Simulation summary

| Crystal | Symmetry | System | Functional | Computed bandgap [eV] |
|---|---|---|---|---|
| PbCd4Se5 | Imm2 | - | DD-RSH-CAM+SOC | 2.13 |
| CsTaF6 | No. 225 | - | PBEsol+D3(BJ)-ATM | 6.68 |
| ordered ZnS0.6Te0.4 | No. 119 | - | HSE | 2.11 |
| MgLuNO | No. 26 | using the MgLaNO cell parameters | r²SCAN | 1.99 |
| AgHg2GaSe3S | No. 8 | - | GW (G₀W₀@r2SCAN) | 0.53 |
| ZrAs | No. 194 | starting model isostructural with NiAs | MS1 | 0.00 |
| Ba3Sb2O8 | No. 166 | biaxial ε_∥ = +2.4%, (0001) plane | HSE | 4.63 |
| ordered In0.625Al0.125Ga0.25N | No. 8 | - | HSE | 1.22 |